crystal  space group  case  theory  remark  result
(100) SrCo2Ga2 surface  #139  6.2 Å thick layer  PBEsol+DMFT  -  highest long-lived on-site d-electron moment in the paramagnetic (PM) phase 0.715 μ_B; max. instantaneous d moment 1.535 μ_B; quasiparticle mass renormalisation 2.388
Mn2Co5RhAl8  I4/mmm  -  PBEsol+DMFT  -  highest long-lived on-site d-electron moment in the paramagnetic (PM) phase 1.990 μ_B; max. instantaneous d moment 2.588 μ_B
(001) ZrTiN surface  #12  4.9 Å thick layer  PBEsol+DMFT  -  highest long-lived on-site d-electron moment in the paramagnetic (PM) phase 0.156 μ_B; max. instantaneous d moment 1.474 μ_B
BiFeAl2O6  #146  -  PBEsol+DMFT  not the ground state  highest long-lived on-site d-electron moment in the paramagnetic (PM) phase 4.755 μ_B; max. instantaneous d moment 4.777 μ_B
β-CoAl  -  B at the Al position, 12.5% B doping  PBEsol+DMFT  -  highest long-lived on-site d-electron moment in the paramagnetic (PM) phase 0.139 μ_B; max. instantaneous d moment 1.325 μ_B
corundum-type Ti2O3  R-3c  -  PBEsol+DMFT  -  highest long-lived on-site d-electron moment in the paramagnetic (PM) phase 0.147 μ_B; max. instantaneous d moment 1.329 μ_B
NbMnAs  P-62m  -  PBEsol+DMFT  not the ground state  highest long-lived on-site d-electron moment in the paramagnetic (PM) phase 1.625 μ_B; max. instantaneous d moment 2.449 μ_B
(001) FeAs4 surface  #12  9.3 Å thick layer  PBEsol+DMFT  -  highest long-lived on-site d-electron moment in the paramagnetic (PM) phase 0.225 μ_B; max. instantaneous d moment 1.651 μ_B; quasiparticle mass renormalisation 1.210
TaRh  -  (001) film, approximately 11 Å in thickness, {0001}-oriented in the parent hexagonal frame, cobalt in place of the outermost rhodium  PBEsol+DMFT  -  highest long-lived on-site d-electron moment in the paramagnetic (PM) phase 0.264 μ_B; max. instantaneous d moment 1.498 μ_B; quasiparticle mass renormalisation 1.161
PdPt3Se8  #148  -  PBEsol+DMFT  -  highest long-lived on-site d-electron moment in the paramagnetic (PM) phase 0.071 μ_B; max. instantaneous d moment 0.876 μ_B; quasiparticle mass renormalisation 1.017
Ta3Mn  #223  W at the Ta position, 1 of 24 replaced  PBEsol+DMFT  -  highest long-lived on-site d-electron moment in the paramagnetic (PM) phase 0.793 μ_B; max. instantaneous d moment 2.240 μ_B
Fe15Si  Pm-3m  -  PBEsol+DMFT  -  highest long-lived on-site d-electron moment in the paramagnetic (PM) phase 2.136 μ_B; max. instantaneous d moment 2.505 μ_B